## CdZnSi2P4 in I-4
HSE06 results
calculated minimum direct band gap: 2.12 eV
crystallographic density D<sub>x</sub>: 3.69 g cm⁻³
energy relative to competing phases: 11 meV per atom

## MnPd3Cu4 in Im-3m
r2SCAN results
maximum atomic magnetic moment μ<sub>max</sub>: 4.07 μ_B
J<sub>s</sub>: 0.51 T
abs((N_↑ − N_↓)/(N_↑ + N_↓)) at E<sub>F</sub>: 41 %
energy by which FM order is favored over the best competing order: 5 meV per magnetic atom